DFT results

amorphous InGaZnO4 (cooled at 270 K/ps), O atom (bonded to 1 Ga and 3 Zn; 3.77 Å from the defect) at an O vacancy holding one H (charge -1; as H on metal; the missing O was bonded to 2 In and 2 Ga; nearest metals Ga at 1.8 Å, Ga at 2.3 Å, In at 2.5 Å, Zn at 3.4 Å and In at 3.5 Å) by HSE06 on r2SCAN geometries (remark: such values missed their lab check; a learned potential made the glass; the structure isn't a minimum in HSE06; it may ionize in a larger cell; metals trap two of the electrons, and in HSE06 such forms are almost never as stable as charge +1; includes a lasting rearrangement of the glass) -> C_Q(¹⁷O) 1.56 MHz
alpha-quartz silicon dioxide, C_{Si}-Ge_{Si} pair, charge 0, C1 symmetry, local vibrational mode: the highest of 5, in a phonon gap by r²SCAN -> fractional contribution of the defect's carbon atom to the kinetic energy of the mode 0.40, fractional contribution to the mode kinetic energy from an O atom in the neighbourhood of the defect 0.10, normalized kinetic energy distribution (KED) weight in the mode for a neighboring O atom 1.38 Å away from the defect's C 0.07, normalized kinetic energy distribution (KED) weight in the mode for a neighboring O atom 1.39 Å away from the defect's C 0.05, angle of the mode eigenvector to the crystallographic c axis at the defect's carbon atom 66 deg